DFT results

ScAsTe(010) slab (Pnma, no. 62), t_film = 5.8 Å by MS1 (remark: doubtful: it includes the strain energy of another functional's geometry) → surface energy 0.95 J/m2
Ti2NiAl (I4/mmm), (100) surface, 6.2 Å film by HSEsol (remark: doubtful: it includes the strain energy of another functional's geometry) → surface energy 2.10 J/m2
Pt₃Sb₂(110) slab (Ibam, no. 72), t_film = 16.7 Å by HSE06 hybrid DFT (remark: doubtful: it includes the strain energy of another functional's geometry) → surface energy 1.44 J/m2
Sc₃Pt₂In(101) slab (P4/mmm, no. 123), t_film = 9.4 Å by GGA-PBEsol → surface energy 1.64 J/m2
AlNbO4 (C2/c), (010) surface, 15.1 Å film by MACE-MPA-0 (machine-learned potential) → surface energy 1.15 J/m2
VCr₃(001) slab (Cmcm, no. 63), t_film = 6.0 Å by GGA-PBEsol → surface energy 3.57 J/m2
Zr₂IrP(001) slab (P2₁/m, no. 11), t_film = 14.1 Å by r2SCAN meta-GGA → surface energy 1.86 J/m2
KFe₂Se₃(110) slab (Cmcm, no. 63), t_film = 6.9 Å by GGA-PBEsol → surface energy 0.18 J/m2
NbNi₄(100) slab (Imma, no. 74), t_film = 7.6 Å by GGA-PBEsol → surface energy 2.59 J/m2
Mn₂Ga₂Si(0001) slab (P-3m1, no. 164), t_film = 14.9 Å by GGA-PBEsol → surface energy 1.78 J/m2
LaAg₃Sb₂(10-10) slab (P-3m1, no. 164), t_film = 16.0 Å by GGA-PBEsol → surface energy 0.91 J/m2
Cs₂BaCd₂O₄(010) slab (C2/m, no. 12), t_film = 7.9 Å by r2SCAN+rVV10 (remark: doubtful: it includes the strain energy of another functional's geometry) → surface energy 0.59 J/m2
Sc₂Cu₂In(100) slab (P4/mbm, no. 127), t_film = 3.6 Å by DFT-LDA (remark: doubtful: it includes the strain energy of another functional's geometry) → surface energy 1.65 J/m2
Ca2Zn3 (Immm), (100) surface, 4.4 Å film by HSEsol (remark: doubtful: it includes the strain energy of another functional's geometry) → surface energy 0.87 J/m2
Hf₂GaN(11-20) slab (R-3m, no. 166), t_film = 7.9 Å by BLYP (remark: doubtful: it includes the strain energy of another functional's geometry) → surface energy 1.48 J/m2
Y₂PdGa₂(010) slab (C2/m, no. 12), t_film = 8.6 Å by PET-OMat-S (machine-learned potential) → surface energy 1.17 J/m2
VMo₈(110) slab (I4/mmm, no. 139), t_film = 13.2 Å by AM05 (remark: doubtful: it includes the strain energy of another functional's geometry) → surface energy 3.18 J/m2
Mo₄Cr₃(100) slab (I4/mmm, no. 139), t_film = 6.0 Å by HISS (remark: doubtful: it includes the strain energy of another functional's geometry) → surface energy 3.72 J/m2
Pd₅Zn₂Si(100) slab (Pbam, no. 55), t_film = 10.7 Å by HSE06 hybrid DFT (remark: doubtful: it includes the strain energy of another functional's geometry) → surface energy 1.34 J/m2
Ir₄Ni₅(110) slab (I4/mmm, no. 139), t_film = 11.0 Å by DFT-LDA (remark: doubtful: it includes the strain energy of another functional's geometry) → surface energy 3.42 J/m2
YWN3 (Ama2), (100) surface, 5.6 Å film by DFT-LDA (remark: doubtful: it includes the strain energy of another functional's geometry) → surface energy 1.79 J/m2
CeRuAsO(101) slab (P4/nmm, no. 129), t_film = 3.6 Å by GGA-PBEsol → surface energy 1.40 J/m2
Heusler HfPd2Sn (Fm-3m), (110) surface, 9.2 Å film by optB88-vdW (remark: doubtful: it includes the strain energy of another functional's geometry) → surface energy 1.32 J/m2
Ni3Sn4 (R-3m), (0001) surface, 8.7 Å film by HSE06 hybrid DFT (remark: doubtful: it includes the strain energy of another functional's geometry) → surface energy 0.91 J/m2
PtNi₂Cu₃(0001) slab (R-3m, no. 166), t_film = 12.5 Å by EAM (force field) → surface energy 2.05 J/m2
TiTaMo₂(110) slab (P4mm, no. 99), t_film = 11.1 Å by DFT-LDA (remark: doubtful: it includes the strain energy of another functional's geometry) → surface energy 2.72 J/m2
CaH₂PbO₂Br₂(010) slab (Cm, no. 8), t_film = 7.8 Å by r2SCAN+rVV10 (remark: doubtful: it includes the strain energy of another functional's geometry) → surface energy 0.49 J/m2
γ-tellurium dioxide(100) slab, t_film = 4.3 Å by SG4 (remark: doubtful: it includes the strain energy of another functional's geometry) → surface energy 0.11 J/m2
Mg₂LaZn₄(100) slab (I4/mmm, no. 139), t_film = 3.5 Å by r2SCAN+SOC → surface energy 1.12 J/m2
Pt₂Pd₅(001) slab (C2/m, no. 12), t_film = 12.2 Å by BEEF-vdW (remark: doubtful: it includes the strain energy of another functional's geometry) → surface energy 1.56 J/m2
Cs₅AgBr₄(110) slab (I4/mmm, no. 139), t_film = 10.8 Å by PBEsol+D3 (remark: doubtful: it includes the strain energy of another functional's geometry) → surface energy 0.20 J/m2
Zn₂InAl₂(100) slab (I4/mmm, no. 139), t_film = 5.9 Å by BEEF-vdW → surface energy 0.76 J/m2